DFT results

With HSE06-D3(BJ)//r²SCAN+rVV10 with a ωB97M-V cluster correction, we obtain for the etch step (*O)2SiF2 + Cl(g) → (*O)SiClF2 + *O• (Cl• breaking the Si-O back bond, from the Si side; once the site has reacted with 1 HF) on α-cristobalite SiO2(101) with 4.9 F per nm² (1.63 nm² cell) (remark: not checked against measurements; without the halogen atom's spin-orbit coupling) an adsorption energy of the reactant in the initial state, negative when bound of -0.16 eV and a reaction energy from the separated reactants to the product of 1.03 eV.